{"compound": "reactant complex of the gas-phase ligand exchange Rh(Me-amd)(CO)2 + Zn(C2H5)2 → Rh(C2H5)(CO)2 + Zn(Me-amd)(C2H5)", "system": "singlet; Me-amd: N,N'-dimethylacetamidinate", "method": "r2SCAN-D4//ωB97X-D3(BJ)", "remark": "not checked against measurements", "H(298 K) − ΣH(free reactants, 298 K) [kJ mol⁻¹]": -46.1}
{"compound": "reactant complex of the gas-phase protolysis TaH2Cp2I + HI → TaHCp2I2 + H2", "system": "singlet", "method": "ωB97M-V//ωB97X-D3(BJ)", "remark": "not checked against measurements", "H(298 K) − ΣH(free reactants, 298 K) [kJ mol⁻¹]": -26.6}
{"compound": "the product complex of the gas-phase protolysis TaF5 + HBr → TaBrF4 + HF", "system": "singlet", "method": "PW6B95-D3(BJ)//ωB97X-D3(BJ)", "remark": "not checked against measurements", "H(298 K) − ΣH(free reactants, 298 K) [kJ mol⁻¹]": 0.1}
{"compound": "entrance-channel complex of the gas-phase TaHBr4 + AlH3 → TaH2Br3 + AlH2Br exchange reaction", "system": "singlet", "method": "r2SCAN-D4//ωB97X-D3(BJ)", "remark": "not checked against measurements", "H(298 K) − ΣH(free reactants, 298 K) [kJ mol⁻¹]": -126.2}
{"compound": "pre-reaction complex of the gas-phase oxidative addition RhCl(CO)2 + SiHCl3 → RhH(SiCl3)Cl(CO)2", "system": "singlet", "method": "PBE0-D3(BJ)//ωB97X-D3(BJ)", "remark": "not checked against measurements", "H(298 K) − ΣH(free reactants, 298 K) [kJ mol⁻¹]": -59.2}
{"compound": "the reactant complex of the gas-phase protolysis CoCl2 + CH3OH → Co(CH3O)Cl + HCl", "system": "quartet", "method": "r2SCAN-D4//ωB97X-D3(BJ)", "remark": "not checked against measurements", "H(298 K) − ΣH(free reactants, 298 K) [kJ mol⁻¹]": -86.1}
{"compound": "reactant complex (RC) of the protolysis Ga(CH3O)2F(g) + CH3OH(g) → Ga(CH3O)3(g) + HF(g)", "system": "singlet", "method": "PBE0-D3(BJ)//ωB97X-D3(BJ)", "remark": "not checked against measurements", "H(298 K) − ΣH(free reactants, 298 K) [kJ mol⁻¹]": -83.8}
{"compound": "intermediate of the gas-phase ligand exchange Pt(CH3)2(cod) + AlH(CH3)2 → PtH(CH3)(cod) + Al(CH3)3", "system": "singlet, with both the old and the new bonds; cod: 1,5-cyclooctadiene", "method": "ωB97M-V//ωB97X-D3(BJ)", "remark": "not checked against measurements", "H(298 K) − ΣH(free reactants, 298 K) [kJ mol⁻¹]": -76.1}
{"compound": "reactant complex (RC) of the protolysis TiCl4(g) + CH3SH(g) → Ti(CH3S)Cl3(g) + HCl(g)", "system": "singlet", "method": "PBE0-D3(BJ)//ωB97X-D3(BJ)", "remark": "not checked against measurements", "H(298 K) − ΣH(free reactants, 298 K) [kJ mol⁻¹]": -36.1}
{"compound": "reactant complex (RC) of the protolysis SiF(OCH3)3(g) + HF(g) → SiF2(OCH3)2(g) + CH3OH(g)", "system": "singlet", "method": "PW6B95-D3(BJ)//ωB97X-D3(BJ)", "remark": "not checked against measurements", "H(298 K) − ΣH(free reactants, 298 K) [kJ mol⁻¹]": -31.8}
{"compound": "reactant complex (RC) of the protolysis Al(CH3O)F2(g) + CH3OH(g) → Al(CH3O)2F(g) + HF(g)", "system": "singlet", "method": "PW6B95-D3(BJ)//ωB97X-D3(BJ)", "remark": "not checked against measurements", "H(298 K) − ΣH(free reactants, 298 K) [kJ mol⁻¹]": -123.9}
{"compound": "the reactant complex of the gas-phase abstraction Ru(EtCp)(dmpd) + F → Ru(cyclo[C(CHCH3)CHCHCHCH])(dmpd) + HF", "system": "doublet; dmpd: 2,4-dimethylpentadienyl", "method": "PW6B95-D3(BJ)//ωB97X-D3(BJ)", "remark": "not checked against measurements", "H(298 K) − ΣH(free reactants, 298 K) [kJ mol⁻¹]": -240.0}